Calculations on an O atom (bonded to 1 In and 2 Zn; 2.87 Å from the defect) at an O vacancy (charge 0; the missing O was bonded to 1 Ga and 2 Zn; nearest metals Ga at 1.5 Å, Zn at 1.7 Å, Zn at 2.8 Å, In at 3.1 Å and Ga at 3.6 Å) in amorphous InGaZnO4 of low density (4.75 g/cm³) with HSE06 on r2SCAN geometries (remark: such values missed their lab check; a learned potential made the glass) yield a C_Q(¹⁷O) of 5.62 MHz.
Calculations on migration of the W_Ni–V_Ni pair in MnP-type nickel monosilicide (No. 62) (path: the lowest for long-range travel along one line) with RPBE (remark: a rival form or path lies close; not checked against measurements) yield a pressure derivative of the migration barrier, dE_m/dP of -3.2 Å3, a biaxial strain sensitivity of the activation energy for migration, (001) plane, tension positive of -186 meV/% and a change in migration barrier per unit tensile strain, uniaxial stress along [100] of 66 meV/%.